First-principles data

At the MACE-MPA-0 (machine-learned potential) level, the (100) surface plane of Pt-Al compound PtAl₃ [Pnma] (6.8 Å film) shows a surface energy γ of 1.2 J/m2.

According to GGA-PBEsol, Al₃As₂InP₂ [Cm] has a compression modulus of 74 GPa.

At the HSE06 hybrid DFT level, neutral v_O (site 1 of 5) in O₁₀Te₂V₂Zn [P1̄] (30-atom cell) (remark: doubtful) shows a computed largest eigenvalue gap in the neighborhood of the Fermi level of 2.123 eV.

According to HSE06 hybrid DFT, the (100) surface plane of GeRu₂SiY [I4mm] (6.2 Å film) has a WF of 4.4 eV.

According to MACE-MPA-0 (machine-learned potential), the yttrium tantalum oxide Y₅Ta₂O₁₂ [C2/m] has a ΔHf of -3.5 eV atom⁻¹.

According to SCAN, Cd₂KMg₆P₆Rb [Fmm2] (remark: doubtful: it includes the strain energy of another functional's geometry) has a formation energy referenced to the Pmm2 phases of KMg₃CdP₃ and RbMg₃CdP₃ of 0.445 meV atom⁻¹.

At the PET-OMat-S (machine-learned potential) level, Sb substituting for Pt in fluorite-type PtAl2 [Fm-3m] (1 in 16) shows a substitutional energy of 2.6 eV.

At the r²SCAN+D3(BJ) level, GeS₄Se₄Sn₃ [P222] shows an electron band mass of 0.55 m_0.

According to r²SCAN+SOC, the Cu-Hf-Bi compound CuHf₂Bi₃ [P4̄m2] has a mean density of states in a window of roughly ±0.4 eV centred on EF of 0.511 states/eV per atom.

At the revTPSS level, N substituting for O (site 2 of 3) in BaWO4 [P21/m] (1 in 16) (remark: doubtful: it includes the strain energy of another functional's geometry) shows a substitutional energy of 4.6 eV.

According to WC, the (101) surface plane of nickel phosphide Ni₈P [I4/mmm] (9.4 Å film) has a mean density of states in a window of roughly ±0.2 eV centred on EF of 1.442 states/eV per atom, an electron spin polarization in an energy window around EF of -51.85 % and a highest spin moment of any atom of 0.436 Bohr magnetons.

According to r²SCAN+D4, neutral Teᵢ in lanthanum zinc telluride La₅Zn₂Te [I4/mcm] (32-atom cell) has a mean density of states in a window of roughly ±0.4 eV centred on EF of 0.936 states/eV per atom.